Calculated properties

When Fe$_7$N$_2$Ni (I4/mmm) is calculated with MS0, the computed band-gap energy is 0.00 eV.